When orthorhombic Co₅TaTi₅W in Imm2, No. 44 is calculated with PBEsol, the calculated band gap is 0.0 eV.
We ran vdW-DF3-opt2 on the (100) facet of tetragonal AgAsGa₂Se₂ in I4̄m2, No. 119 (slab thickness = 8.0 Å) and found that its calculated band gap is 0.0 eV.